[r²SCAN on HSE06 geometries] diamond (carbon), carbon–carbon complex (C(i)–C(i)), charge +1, spin 1/2, about C2h symmetry, nucleus: C with 4 C at 1.33 to 1.54 Å, 1.33 Å from the atom with the most spin, mean of 4 alike (remark: in a test radical the isotropic part was over 25% off the all-electron value): carbon-13 contact hyperfine coupling = -9.25 MHz, dipolar ¹³C hyperfine coupling constant T (A∥ = a_iso + 2T) = -2.26 MHz
[DFT-HSE06] 4H-carborundum, boron interstitial defect (B(i)), 4H polytype, charge 0, spin 1/2, about Cs symmetry, nucleus: C with 4 Si at 1.84 to 1.91 Å, 2.63 Å from the atom with the most spin, mean of 2 alike (remark: this charge is never the stable one): carbon-13 contact hyperfine coupling = 20.2 MHz, dipolar ¹³C hyperfine coupling constant T (A∥ = a_iso + 2T) = 2.81 MHz, spin-up minus spin-down electron count in the atom's Voronoi cell = 0.028 electrons, spin-up minus spin-down s occupation in the atom's PAW sphere = 0.003 electrons, integrated p spin density inside the atomic PAW sphere = 0.013 electrons